## AgMg(110)/WB(110) (α-MoB type) stack
r2SCAN+rVV10 results
W_sep: 2.41 J/m²
Wad (capped at 2γ_metal): 2.18 J/m²
wetting angle θ: 0 degrees
vertical distance across the interface: 2.06 Å

## WSi2 in contact with Si(110), with segregated Ge
r2SCAN with HSE06 band edges results
remark: this method failed its lab check
n-type Schottky barrier: 0.58 eV
p-type Schottky barrier: 0.54 eV

## trigonal Pr2O3(0001) on top of hexagonal ZnS(0001)A [4H polytype]
r2SCAN+rVV10 with HSE06 band edges results
remark: 4f levels left out
valence-band edge of the film above that of the substrate: -1.52 eV
conduction-band edge of the film above that of the substrate: 0.23 eV

## InAs/AlAs0.125P0.1875Sb0.6875 heterojunction, strained to InAs (001)
HSE06 + spin-orbit coupling results
conduction-band edge of the second layer above that of the first layer: 1.006 eV
valence-band edge of the first layer above that of the second layer: -0.067 eV
calculated band gap Eg of the first layer: 0.300 eV
calculated band gap Eg of the second layer: 1.239 eV